Computed values

We ran SCAN on Co2CuAg in No. 25 and found that its D(E) averaged from about 0.4 eV below to about 0.4 eV above EF is 0.531 states/eV per atom, its spin polarisation near the Fermi level is -50.00 % and its maximum site-projected spin moment is 1.879 Bohr magnetons.
When ZnAl4HfN6 in No. 8 is calculated with MACE-MPA-0 (machine-learned potential), the enthalpy of formation is -1.3 eV per atom.
When a HgMg3S2Se2(11-20) slab in No. 156 (10.4 Å film) is calculated with PBEsol, the specific surface energy is 0.4 J/m^2.
When TaW in No. 65 is calculated with PET-OMAD-S (machine-learned potential), the enthalpy of formation is 0.0 eV per atom.
We ran PBE on Sr5Al9 in No. 166 and found that its enthalpy of formation is -0.3 eV per atom.
We ran PBE on a neutral Ge vacancy (next to 4 Pd, 2 Pt and 2 Si) in PtPdGeSi in Pm (32-atom cell) and found that its D(E) averaged from about 0.4 eV below to about 0.4 eV above EF is 0.248 states/eV per atom.
We ran PBE on Mg5AlIn in C2/m and found that its mass per unit volume is 2.785 g/cm³, its mean nearest-neighbor separation is 2.917 Å, its length of lattice vector a is 15.60 Å, its unit cell dimension b is 6.143 Å, its c is 7.353 Å and its β (conventional cell) is 117.0 degrees.
When RhCo2 in No. 164 is calculated with PBE (remark: without LO-TO splitting), the highest-frequency Γ mode without LO–TO splitting is 273 cm-1.